Computed values

r²SCAN+rVV10 gives the Th(111)/LaP(100) interface an interface dipole (ID) of 0.17 eV.
HSE06 hybrid DFT gives La3NiAl2O9 [P-3m1] a largest magnitude of the magnetisation integrated over one Ni-centred atomic sphere of 0.97 μ_B.
r2SCAN meta-GGA gives WMnPt4 [P4/mmm] a Vzz(W) of 5.16 ×10²¹ V/m².
r²SCAN with HSE06 band edges gives interstitial Ge in BeGeAs2 [I-42d] (in the growth that favours it most) a formation energy E_f of the defect with charge +4 for a Fermi level at the top of the valence band of 4.05 eV, a formation energy E_f of the defect with charge +3 for a Fermi level at the top of the valence band of 3.62 eV and a formation energy E_f of the defect with charge +2 for a Fermi level at the top of the valence band of 3.05 eV.
r2SCAN meta-GGA gives YCr2MoO6 [R3] a Curie point of 154 K, a mean-field transition temperature TMF of 277 K, a ΘCW of -278 K, a magnon bandwidth W of 71 meV, a spin wave stiffness parameter Dsw of 189 meV Å² and an exchange stiffness parameter of 2.0 pJ/m.
r²SCAN+rVV10 predicts that an InGaAs2(001) [zincblende (100)]/ZnSnP2(100) junction, lattice match 2 (remark: not checked against measurements) has a valence-band edge of the film above that of the substrate of 0.28 eV and a conduction-band edge of the film above that of the substrate of -0.78 eV.
r²SCAN+rVV10 gives the 197Au Mössbauer resonance in Na2AuSbCl6 [P1] a quadrupole splitting ΔEQ of Au of -3.92 mm/s, a Vzz(Au) of -36.4 ×10²¹ V/m² and a η of the EFG at Au of 0.29.
r2SCAN meta-GGA gives Fr3KCd2F9 [P-3m1] a Curie point of 79 K.
r2SCAN meta-GGA gives VFeIr2 [P4/mmm] a magnitude of the V quadrupole coupling constant of 0.291 MHz.
r²SCAN with spin–orbit coupling predicts that MnRhSi [P-62m] has a local orbital moment on Mn for spin quantisation along the c axis of 0.020 μ_B, a local orbital moment on Rh for spin quantisation along the c axis of 0.021 μ_B, a Mn orbital magnetic moment (spin quantization axis along a) of 0.019 μ_B and a Rh orbital magnetic moment (spin quantization axis along a) of 0.016 μ_B.
r²SCAN+rVV10 with HSE06 band edges predicts that monolayer BiOBr contacted by Rh(111) (remark: this method failed a lab check: a barrier's change between two contacts, against spectra) has a φBn of -0.429 eV.
r2SCAN meta-GGA gives Ba2AlIr3O12 [R-3m] a η of the EFG at Al of 0.28.